With GGA-PBEsol, we obtain for AgInPI (R3m) (on the lattice of NaInPI) (remark: doubtful) a mean distance from the Ag site to its 6 nearest neighbours of 3.037 Å.
Calculations on monoclinic Ag<sub>3</sub>In<sub>2</sub>CoO<sub>6</sub> (C2/m, #12) with r²SCAN yield a mean distance from the Ag site to its 6 nearest neighbours of 2.758 Å.
Calculations on monoclinic AgGaTe<sub>2</sub> (C2/m, #12) with r²SCAN yield a mean distance from the Ag site to its 6 nearest neighbours of 2.951 Å.